{"formula": "3C-SiC", "sg": "F-43m", "case": "interstitial Ti, charge +4, no free-carrier scattering, 1e20 defects/cm³", "xc": "PBEsol (partly with r2SCAN force constants) + T-matrix and Boltzmann transport", "remark": "the same calculation in r2SCAN missed its lab check on dopants that give free carriers; the defect's scattering is probably a little low; may not be converged in the phonon mesh; from a small supercell, whose images affect the defect strongly", "lattice thermal conductivity at 300 K (free paths limited by boundaries to 20 nm) [W/(m K)]": 24.6, "lattice thermal conductivity at 300 K (free paths limited by boundaries to 100 nm) [W/(m K)]": 49.8, "lattice thermal conductivity at 300 K (free paths limited by boundaries to 1000 nm) [W/(m K)]": 94.2}